Simulation summary

Crystal  Space group  System  Functional  Remark  Result
Cs2ZnF5  P4/mmm  V_F^{0} defect (6-fold site), 32-atom cell  r2SCAN meta-GGA  -  average DOS within approximately ±0.4 eV of the Fermi level 0.464 states/eV per atom
BaPtIn3  P4/nmm  -  DFT (PBEsol)  doubtful  average DOS within approximately ±0.2 eV of the Fermi level 0.592 states/eV per atom
BiTeCl  P6_3mc  2D sheet, 1 layer  HSE06@PBE  doubtful  electron affinity 3.82 eV
Pt4Cu3Sn  I4/mmm  (100) surface, 8.0 Å film  r2SCAN meta-GGA  -  surface energy σ 1.76 J m-2
CaScCuS2Te  Cmcm  -  r2SCAN meta-GGA  -  theoretical max. energy gap near E_F 0.342 eV; theoretical energy separation between the highest filled and lowest empty states 0.342 eV
Ti2CrIr  P4/mmm  -  MACE-MPA-0 (machine-learned potential)  -  Voigt–Reuss–Hill shear modulus 74.52 GPa; VRH Young's modulus 199.6 GPa; C11 315.9 GPa; C12 141.7 GPa; C13 147.7 GPa; C33 356.3 GPa
BaPd2Ag4  I4/mmm  (100) surface, 10.5 Å film  DFT (PBEsol)  -  workfunction 3.72 eV
CaMgAgGa  F-43m  -  r2SCAN meta-GGA  -  unit-cell edge length a 6.972 Å
Ru4Ir4Ni  I4/mmm  (110) slab, 11.3 Å film  DFT-LDA  -  average DOS within approximately ±0.2 eV of the Fermi level 1.209 states/eV per atom
Hf3PAs  Cmcm  -  r2SCAN+D3(BJ)+SOC  -  average DOS within approximately ±0.4 eV of the Fermi level 0.454 states/eV per atom
InGa3Al2As6  C2  (100) surface, 12.1 Å film  HSE06 hybrid DFT  -  theoretical lowest direct bandgap 1.609 eV
Ca2IrNi4Sb3  C222  As_Sb defect (4-fold site), 1 in 9  r2SCAN+SOC  doubtful: it includes the strain energy of another functional's geometry  substitution energy -0.19 eV
Sc4Ru3Pd  P4/mmm  Ag_Pd defect, 1 in 4  SevenNet-0 (machine-learned potential)  -  substitution energy 1.49 eV
MnFe2Co8Ni  Cmm2  -  r2SCAN meta-GGA  -  average DOS within approximately ±0.4 eV of the Fermi level 0.809 states/eV per atom; electron spin polarization in an energy window around E_F -65.50 %; max. atomic spin moment m_s 3.530 μ_B
La2AsTe  Pmmn  -  HSE06 hybrid DFT  -  average DOS within approximately ±0.4 eV of the Fermi level 0.319 states/eV per atom; Voigt–Reuss–Hill shear modulus 35.51 GPa; VRH Young's modulus 89.71 GPa; VRH Poisson's ratio 0.263; longitudinal sound velocity v_l (polycrystalline) 4.185 km s⁻¹; polycrystalline transverse sound velocity 2.372 km s⁻¹
Mg6IrZn  I4/mmm  Cu_Zn defect, 1 in 9  optB86b-vdW  doubtful: it includes the strain energy of another functional's geometry  substitution energy -0.08 eV
BeZnMg6S8  Amm2  -  r2SCAN meta-GGA  -  volume 21.1 Å3/atom
SrW2O6  C2/m  neutral W vacancy, 27-atom cell, from the pure elements  optB88-vdW  doubtful: it includes the strain energy of another functional's geometry  E_form 0.72 eV
IrPTe  Pmn2_1  (010) slab, 9.8 Å film  r2SCAN+rVV10  doubtful: it includes the strain energy of another functional's geometry  surface energy σ 1.56 J m-2
Mg4As2N  Fmmm  -  DFT (PBEsol)  -  average DOS within approximately ±0.4 eV of the Fermi level 0.474 states/eV per atom
Mo3S3Se2Te  P3m1  V_S^{0} defect (site 2 of 3), 36-atom cell  HSE06+D3(BJ)  doubtful: the moment doesn't fit the electron count, so bands are partly filled on this k-mesh  theoretical energy separation between the highest filled and lowest empty states 0.000 eV; net spin magnetic moment per cell 1 μ_B; max. atomic spin moment m_s 0.388 μ_B
Ba5Mg  P4/mmm  -  r2SCAN+D3(BJ)  -  E_form 0.01 eV atom⁻¹
PtBiSe  P2_13  Pb_Bi defect, 1 in 8  vdW-DF-cx  doubtful: it includes the strain energy of another functional's geometry  substitution energy -0.07 eV
Sc2SiGeO7  P21  -  AM05  doubtful: it includes the strain energy of another functional's geometry  ΔE_mix vs. P21/c Sc2Si2O7 and P21/c Sc2Ge2O7 6.427 meV atom⁻¹
CdAs2  P2_1/c  (001) slab, 8.2 Å film  DFT (PBEsol)  -  electron affinity 4.19 eV
Au5Ag2Cu  I4/mmm  (100) surface, 6.0 Å film  HISS  doubtful: it includes the strain energy of another functional's geometry  surface energy σ 1.07 J m-2
Rb3Te2Se  P3  -  SevenNet-0+D3(BJ) (machine-learned potential)  doubtful: it relaxed to a cell whose proportions differ from the given one's by over 8%  volume 41.6 Å3/atom
CaAuSb  P6_3mc  (10-10) slab, 8.1 Å film  PET-OMAD-S (machine-learned potential)  -  surface energy σ 0.93 J m-2
Ca4GaP  P4/mmm  -  PET-OMat-S (machine-learned potential)  -  C44 14.51 GPa; VRH Poisson's ratio 0.270
Ni3InAl2  P4/mmm  (110) surface, 4.1 Å film  DFT (PBEsol)  -  average DOS within approximately ±0.2 eV of the Fermi level 0.793 states/eV per atom
CsGaBiH  P3m1  -  r2SCAN meta-GGA  -  volume 30.1 Å3/atom
HZn2BO4  P21  neutral O vacancy (site 4 of 4), 32-atom cell, from the pure elements  SevenNet-l3i5 (machine-learned potential)  -  E_form 5.13 eV